tetragonal ordered Ni₂Ge₀.₅Si₀.₅ [P4/mmm] by DFT (r2SCAN) -> volume per atom 13 Å³ per atom
tetragonal TaTiSi [P4/mbm], 1:1 superlattice by hybrid DFT (HSE06) -> volume per atom 16 Å³ per atom
Hf4AgHgN2 [P-6m2], 1 + 1 superlattice by DFT (LDA) -> density of states within about 0.4 eV of the Fermi energy 0.445 states/eV per atom
trigonal HfZrCN [P-3m1], 4:4 superlattice by DFT (PBEsol) -> volume per atom 12 Å³ per atom
monoclinic VPdIr₂Pt₂ [Cm], 2:2 superlattice by HISS+SOC -> calculated Eg 0.0 eV
cubic WCo₄Cu [F-43m] by DFT (r2SCAN) (remark: doubtful: a missing or small moment may come from starting with too little spin, or none) -> volume per atom 11 Å³ per atom
tetragonal Zr₂Mn₂Co₂SnPb [P-4m2], 1:1 superlattice by DFT (PBEsol) (remark: not the ground state) -> density of states within about 0.4 eV of the Fermi energy 1.224 states/eV per atom, near-EF spin polarization -45.23 %, maximum local spin moment 2.567 Bohr magnetons
triclinic Cd₃Hg₃S₄Se₂ [P1], 2:2 superlattice by hybrid DFT (HSE06) -> calculated Eg 0.9 eV
WPd4 [I4/m] by BEEF-vdW -> ΔHf 0.0 eV/atom
PbZnSeTe, two-dimensional crystal, two monolayers stacked with a 180° twist, selenium above tellurium by rVV10 -> bilayer E_bind per unit area 0.215 J/m^2
tetragonal TaRhCu [I4mm] by DFT (PBEsol) -> ΔHf -0.3 eV/atom
Ta4CuGa [I422] by DFT (PBEsol) -> ΔHf -0.1 eV/atom
cubic TaCo₄Cu [F-43m] by PET-OMat-S (machine-learned potential) -> volume per atom 12 Å³ per atom
hexagonal bismuth selenoiodide (BiSeI) [P6₃mc] by rev-vdW-DF2 -> shear modulus (VRH average) 11.66 GPa, Young's modulus (Voigt–Reuss–Hill average) 29.66 GPa, elastic stiffness coefficient c11 49.45 GPa, elastic stiffness coefficient c12 19.23 GPa, elastic stiffness coefficient c13 11.23 GPa, elastic stiffness coefficient c33 25.90 GPa
CaMgGeSiN4 [I-4], 1 + 1 superlattice by PET-OMat-S (machine-learned potential) -> shear modulus (VRH average) 65.93 GPa, Young's modulus (Voigt–Reuss–Hill average) 168.4 GPa, elastic stiffness coefficient c11 288.0 GPa, elastic stiffness coefficient c12 71.93 GPa, elastic stiffness coefficient c13 110.6 GPa, elastic stiffness coefficient c33 110.4 GPa
orthorhombic BaSrOTe [Pma2], 2:2 superlattice by DFT (PBEsol) -> directional harmonic mean hole mass ⟨1/mh*⟩⁻¹ 0.644 m_e
tetragonal TiCoPdIn [P4/nmm] by DFT (PBEsol) -> volumetric mass density 9.261 g cm⁻³, average distance from each atom to its closest neighbor 2.618 angstrom, lattice constant a 4.128 angstrom, length of lattice vector c 6.904 angstrom, mean nearest-neighbour (NN) distance of titanium for a coordination number of 13 2.799 angstrom
orthorhombic ScTiAu₂ [Pmm2], 1:1 superlattice by PBEsol+DMFT -> maximum PM-phase persistent d-shell moment 0.584 Bohr magnetons, instantaneous d-shell moment (maximum over sites) 1.747 Bohr magnetons, mass enhancement factor 1.411
tetragonal Ba₈PbGeP₂ [P4/mmm], 1:1 superlattice by DFT (PBEsol) -> volume per atom 40 Å³ per atom
tetragonal ordered Pd₂Ge₀.₅Si₀.₅ [P4/mmm] by PBEsol+DMFT -> maximum PM-phase persistent d-shell moment 0.011 Bohr magnetons, instantaneous d-shell moment (maximum over sites) 0.756 Bohr magnetons, mass enhancement factor 1.021
HfZr2Pt3 [Immm] by DFT (r2SCAN) -> density of states within about 0.4 eV of the Fermi energy 0.574 states/eV per atom
orthorhombic HfV₂MoN₂ [Imm2] by SG4 (remark: doubtful: it includes the strain energy of another functional's geometry) -> ΔHf -0.8 eV/atom
trigonal YLu [P-3m1], 2:2 superlattice by hybrid DFT (HSE06) -> calculated Eg 0.0 eV
SrCaPd2Ga [C2], 1 + 1 superlattice by DFT (PBEsol) -> density of states within about 0.4 eV of the Fermi energy 0.470 states/eV per atom